At the r2SCAN+rVV10 level, the reaction Si-O + H2 → Si-H + H-O of one molecule with one Si-O bond in low-density a-SiO₂ (representative scissile bond of 1.61 Å, attacked Si center 4-fold coordinated by O, departing O 2-fold by Si with a bond angle of 125°) (remark: this method missed its lab check on reaction energies; the glass is a bond-switching model) shows a ΔEr with respect to the isolated gas molecule and the empty glass host (exothermic if < 0) of 1.75 eV. At the optB88-vdW//rev-vdW-DF2 level, the dissociation of SiCl₂F₂* into SiCl₂F* and F* on the Si-terminated HfSi(210) surface (lattice parameters b < c < a) (remark: not checked against measurements) shows a ΔrE for separately adsorbed species of -1.73 eV. According to r2SCAN+rVV10//rev-vdW-DF2, the reaction Si3H8* → SiH3SiHSiH3* + H* on Ni/Si-terminated NiSi(111) precovered with 1.9 (Cp) per nm² (1.54 nm² cell) (remark: not checked against measurements) has a ΔrE for separately adsorbed species of -1.57 eV. According to r2SCAN+rVV10, the reaction Ga-O + CH3OH → Ga-OCH3 + H-O of one molecule with one Ga-O bond in InGaZnO₄ in the amorphous state (one bond selected for low ETS, r = 1.84 Å, CN(attacked Ga) = 4 O, CN(leaving O) = 3 Ga, θ(Ga–O–Ga) = 114° and 152° relative to the bond) (remark: this method missed its lab check on reaction energies; a learned potential made the glass; other bonds change too; the search is unsure in glasses with a metal; the attacked bond doesn't fully break) has a ΔEr with respect to the isolated gas molecule and the empty glass host (exothermic if < 0) of 0.46 eV. According to r2SCAN+rVV10, the reaction SiH4(g) + NH2* → NH(SiH3)* + H2(g) (exchange with a surface group; the two bonds swap partners) at a surface Al atom on otherwise bare AlN(10-10) (adjacent N-H group, surface supercell of 1.23 nm²) (remark: not checked against measurements; other bonds change too) has a reaction energy from separated reactants to separated products of -0.90 eV, an energy of reaction from isolated reactants to adsorbed products, before any product desorbs of -1.16 eV and a desorption energy of the volatile product of 0.26 eV. According to optB88-vdW//rev-vdW-DF2, the reaction CH3CH2OH* → CH2CH2OH* + H* on Rh(111) precovered with 1.9 acac per nm² (1.57 nm² cell, acac: acetylacetonate) (remark: not checked against measurements) has a ΔrE for separately adsorbed species of 0.07 eV. According to r2SCAN+rVV10//rev-vdW-DF2, the reaction Al(dmap)(CH3)* → Al(dmap)* + CH3* on Al/Cu-terminated η2-CuAl(001) (axes b < c < a) (dmap: 1-dimethylamino-2-propoxide) (remark: this method puts whole depositions too far uphill) has a ΔrE for separately adsorbed species of -0.10 eV. At the r2SCAN+rVV10//rev-vdW-DF2 level, the dissociation of adsorbed CH₂C(CH)O into adsorbed CHC(CH)O and H on the Al/Ru-terminated RuAl(110) surface (remark: not checked against measurements; the slab's lower magnetic state isn't used) shows a ΔrE for separately adsorbed species of 0.25 eV. According to optB88-vdW//rev-vdW-DF2, the chlorine abstraction by AlI₂* from ZrCpCl3*, yielding ZrCpCl2* + AlClI₂*, on the Al termination of D0_23-ZrAl₃(110) (remark: this method puts whole depositions too far uphill) has a ΔrE for separately adsorbed species of -0.40 eV. According to r2SCAN+rVV10//rev-vdW-DF2, the surface reaction CCHCH₂CHC(ads) + O(ads) → CCHCHCHC(ads) + OH(ads) on Pt(111) (remark: not checked against measurements) has a ΔrE for separately adsorbed species of 0.36 eV. At the r2SCAN+rVV10//rev-vdW-DF2 level, the reaction Si2H6* → 2 SiH3* on Si-terminated tetragonal MoSi2(112) precovered with 1.8 C6H6 per nm² (cell cross-section 1.65 nm^2) (remark: not checked against measurements; an adsorbed state may be short-lived) shows a ΔrE for separately adsorbed species of -0.84 eV. According to r2SCAN+rVV10, the reaction W-O + H2S → W-SH + H-O of one molecule with one W-O bond in WO₃ in the amorphous state (representative scissile bond of 1.81 Å, attacked W center 4-fold coordinated by O, departing O 2-fold by W with a bond angle of 124°) (remark: this method missed its lab check on reaction energies; a learned potential made the glass; its cells are open ones, with large voids; the search is unsure in glasses with a metal; the attacked bond doesn't fully break) has a ΔEr with respect to the isolated gas molecule and the empty glass host (exothermic if < 0) of 0.18 eV.